{"compound": "Ba4Co2AuZn", "space_group": "#187", "method": "PBEsol", "formation energy per atom [eV per atom]": -0.01}
{"compound": "Be2Zn3Se5", "space_group": "#160", "method": "PBEsol", "average volume per atom [A^3/atom]": 20.2}
{"compound": "Nb10Cr", "space_group": "#12", "method": "MACE-MPA-0 (machine-learned potential)", "G_H [GPa]": 24.87, "Young's modulus (Voigt–Reuss–Hill average) [GPa]": 71.34, "polycrystalline Poisson's ratio ν (Hill average)": 0.434, "speed of sound (longitudinal, polycrystalline) [km/s]": 5.036, "polycrystalline transverse sound velocity [km/s]": 1.718, "Debye temperature (elastic) [K]": 223.8}
{"compound": "MgB2GeO6", "space_group": "#148", "system": "pressurized to 8 GPa", "method": "PBEsol", "average volume per atom [A^3/atom]": 8.4}
{"compound": "Rb2TeCl4Br2", "space_group": "#139", "method": "HSE06", "theoretical VBM–CBM gap [eV]": 2.99}
{"compound": "HfPt4Se7Te3", "space_group": "P3m1", "system": "on the lattice of HfSn4Se7Te3", "method": "LDA", "theoretical VBM–CBM gap [eV]": 0.00}
{"compound": "Hf3S3Se2Te", "space_group": "#156", "method": "HSE06+D3(BJ)", "remark": "doubtful: it includes the strain energy of another functional's geometry", "formation energy per atom [eV per atom]": -1.59}
{"compound": "MgCd6S7", "space_group": "#160", "system": "(0001) plane strained biaxially by +0.75%", "method": "PBEsol", "electron band mass [m_e]": 0.14}
{"compound": "C3F6", "space_group": "#2", "system": "pressurized to 2 GPa", "method": "rVV10", "average volume per atom [A^3/atom]": 11.1}
{"compound": "cubic Laves phase TmAl2", "method": "PBEsol", "remark": "doubtful: the run may have ended in a false, metastable or unconverged electronic or spin state", "electronic density of states near the Fermi level (within about 0.2 eV) [states/eV per atom]": 4.021, "near-E_F spin polarization [%]": -88.43}
{"compound": "K5AgO2Se", "space_group": "#123", "system": "+2% axial strain in the [001] direction", "method": "HSE06", "theoretical minimum direct band gap [eV]": 2.788, "harmonic average of the effective mass of holes over crystal directions [m_e]": 2.098, "energy difference ΔE with respect to the unstrained lattice [meV atom⁻¹]": 1.546, "longitudinal stress in uniaxial tension (+) or compression (−) [GPa]": 0.833}
{"compound": "TiSe5", "space_group": "#63", "method": "mBEEF", "remark": "doubtful: it includes the strain energy of another functional's geometry", "formation energy per atom [eV per atom]": -0.54}
{"compound": "SrHfSb2", "space_group": "#166", "method": "mBEEF", "electronic density of states near the Fermi level (within about 0.2 eV) [states/eV per atom]": 0.199, "mean Fermi velocity ⟨v_F⟩ [10⁵ m/s]": 5.930}
{"compound": "CuZnAs", "space_group": "#186", "method": "r2SCAN", "unit-cell parameter a [Å]": 4.151, "c-axis lattice parameter [Å]": 7.143, "ρ_calc [g/cm3]": 6.353, "mean nearest-neighbour distance [Å]": 2.419, "distance from arsenic to the closest atom in its first coordination shell [Å]": 2.414, "maximum distance from As to its first-shell neighbors [Å]": 2.654}
{"compound": "Co8NiAg", "space_group": "#156", "system": "(11-20) in-plane biaxial strain of +3%, no out-of-plane cell relaxation", "method": "PBEsol", "mean nearest-neighbour distance [Å]": 2.454, "distance from nickel to the closest atom in its first coordination shell [Å]": 2.505, "maximum distance from Ni to its first-shell neighbors [Å]": 2.566}
{"compound": "Sc4Ru3Pd", "space_group": "#141", "method": "GAM", "average volume per atom [A^3/atom]": 17.2}